Computed values

At the a learned potential, on slabs that it relaxed and DFT didn't level, ReBaAsO7 [P21] shows a mean surface energy of the equilibrium shape, from slabs that a learned potential relaxed and DFT didn't of 0.49 J/m², a share of the equilibrium shape on its main form of face, from slabs that a learned potential relaxed and DFT didn't of 34 %, a flatness of the equilibrium shape, from slabs that a learned potential relaxed and DFT didn't of 1.22, an elongation of the equilibrium shape, from slabs that a learned potential relaxed and DFT didn't of 1.19 and a sphericity of the equilibrium shape, from slabs that a learned potential relaxed and DFT didn't of 0.87.
At the a learned potential, on slabs that it relaxed and DFT didn't level, BaSe3 [P-421m] shows a mean surface energy of the equilibrium shape, from slabs that a learned potential relaxed and DFT didn't of 0.52 J/m², a share of the equilibrium shape on its main form of face, from slabs that a learned potential relaxed and DFT didn't of 28 %, a flatness of the equilibrium shape, from slabs that a learned potential relaxed and DFT didn't of 1.22, an elongation of the equilibrium shape, from slabs that a learned potential relaxed and DFT didn't of 1 and a sphericity of the equilibrium shape, from slabs that a learned potential relaxed and DFT didn't of 0.95.
At the a learned potential, on slabs that it relaxed and DFT didn't level, Zr8KGe8Sb4Te4 [Cmmm] shows a mean surface energy of the equilibrium shape, from slabs that a learned potential relaxed and DFT didn't of 0.61 J/m², a share of the equilibrium shape on its main form of face, from slabs that a learned potential relaxed and DFT didn't of 66 %, a flatness of the equilibrium shape, from slabs that a learned potential relaxed and DFT didn't of 4.26, an elongation of the equilibrium shape, from slabs that a learned potential relaxed and DFT didn't of 1 and a sphericity of the equilibrium shape, from slabs that a learned potential relaxed and DFT didn't of 0.67.
At the a learned potential, on slabs that it relaxed and DFT didn't level, WO2 [I4/m] shows a mean surface energy of the equilibrium shape, from slabs that a learned potential relaxed and DFT didn't of 1.40 J/m², a share of the equilibrium shape on its main form of face, from slabs that a learned potential relaxed and DFT didn't of 33 %, a flatness of the equilibrium shape, from slabs that a learned potential relaxed and DFT didn't of 1, an elongation of the equilibrium shape, from slabs that a learned potential relaxed and DFT didn't of 1.28 and a sphericity of the equilibrium shape, from slabs that a learned potential relaxed and DFT didn't of 0.95.
At the a learned potential, on slabs that it relaxed and DFT didn't level, ZnPrAsO [P4/nmm] shows a mean surface energy of the equilibrium shape, from slabs that a learned potential relaxed and DFT didn't of 0.88 J/m², a share of the equilibrium shape on its main form of face, from slabs that a learned potential relaxed and DFT didn't of 97 %, a flatness of the equilibrium shape, from slabs that a learned potential relaxed and DFT didn't of 1.25, an elongation of the equilibrium shape, from slabs that a learned potential relaxed and DFT didn't of 1 and a sphericity of the equilibrium shape, from slabs that a learned potential relaxed and DFT didn't of 0.85.
According to a learned potential, on slabs that it relaxed and DFT didn't, Pr2AlO3N [I4mm] has a mean surface energy of the equilibrium shape, from slabs that a learned potential relaxed and DFT didn't of 1.76 J/m², a share of the equilibrium shape on its main form of face, from slabs that a learned potential relaxed and DFT didn't of 26 %, a flatness of the equilibrium shape, from slabs that a learned potential relaxed and DFT didn't of 1, an elongation of the equilibrium shape, from slabs that a learned potential relaxed and DFT didn't of 1.11 and a sphericity of the equilibrium shape, from slabs that a learned potential relaxed and DFT didn't of 0.97.
According to a learned potential, on slabs that it relaxed and DFT didn't, HgSe [Pm] has a mean surface energy of the equilibrium shape, from slabs that a learned potential relaxed and DFT didn't of 0.20 J/m², a share of the equilibrium shape on its main form of face, from slabs that a learned potential relaxed and DFT didn't of 55 %, a flatness of the equilibrium shape, from slabs that a learned potential relaxed and DFT didn't of 2.34, an elongation of the equilibrium shape, from slabs that a learned potential relaxed and DFT didn't of 1.17 and a sphericity of the equilibrium shape, from slabs that a learned potential relaxed and DFT didn't of 0.78.
According to a learned potential, on slabs that it relaxed and DFT didn't, Ta4SbSe [Pmma] has a mean surface energy of the equilibrium shape, from slabs that a learned potential relaxed and DFT didn't of 0.67 J/m², a share of the equilibrium shape on its main form of face, from slabs that a learned potential relaxed and DFT didn't of 72 %, a flatness of the equilibrium shape, from slabs that a learned potential relaxed and DFT didn't of 5.59, an elongation of the equilibrium shape, from slabs that a learned potential relaxed and DFT didn't of 1.02 and a sphericity of the equilibrium shape, from slabs that a learned potential relaxed and DFT didn't of 0.59.
According to a learned potential, on slabs that it relaxed and DFT didn't, Ga2Fe5Sb2 [P42/m] has a mean surface energy of the equilibrium shape, from slabs that a learned potential relaxed and DFT didn't of 0.94 J/m², a share of the equilibrium shape on its main form of face, from slabs that a learned potential relaxed and DFT didn't of 35 %, a flatness of the equilibrium shape, from slabs that a learned potential relaxed and DFT didn't of 1, an elongation of the equilibrium shape, from slabs that a learned potential relaxed and DFT didn't of 1.31 and a sphericity of the equilibrium shape, from slabs that a learned potential relaxed and DFT didn't of 0.93.
According to a learned potential, on slabs that it relaxed and DFT didn't, Ni12LiCsSb2O18 [C2/m] has a mean surface energy of the equilibrium shape, from slabs that a learned potential relaxed and DFT didn't of 0.76 J/m², a share of the equilibrium shape on its main form of face, from slabs that a learned potential relaxed and DFT didn't of 56 %, a flatness of the equilibrium shape, from slabs that a learned potential relaxed and DFT didn't of 2.92, an elongation of the equilibrium shape, from slabs that a learned potential relaxed and DFT didn't of 1.03 and a sphericity of the equilibrium shape, from slabs that a learned potential relaxed and DFT didn't of 0.74.
According to a learned potential, on slabs that it relaxed and DFT didn't, V4Mg2B9 [R-3m] has a mean surface energy of the equilibrium shape, from slabs that a learned potential relaxed and DFT didn't of 1.37 J/m², a share of the equilibrium shape on its main form of face, from slabs that a learned potential relaxed and DFT didn't of 55 %, a flatness of the equilibrium shape, from slabs that a learned potential relaxed and DFT didn't of 3.59, an elongation of the equilibrium shape, from slabs that a learned potential relaxed and DFT didn't of 1 and a sphericity of the equilibrium shape, from slabs that a learned potential relaxed and DFT didn't of 0.72.
At the a learned potential, on slabs that it relaxed and DFT didn't level, ErSi [Cmcm] shows a mean surface energy of the equilibrium shape, from slabs that a learned potential relaxed and DFT didn't of 1.43 J/m², a share of the equilibrium shape on its main form of face, from slabs that a learned potential relaxed and DFT didn't of 54 %, a flatness of the equilibrium shape, from slabs that a learned potential relaxed and DFT didn't of 1.05, an elongation of the equilibrium shape, from slabs that a learned potential relaxed and DFT didn't of 1.11 and a sphericity of the equilibrium shape, from slabs that a learned potential relaxed and DFT didn't of 0.92.